At the r²SCAN level, Ba4SrAu2O8 (I4/mmm) shows an energy above the hull (EAH) of 37 meV per atom, an atomisation energy per atom of 4.74 eV/atom, a density ρ of 7.53 g/cm^3 and a heat of formation with spin-orbit effects included of -2.116 eV/atom.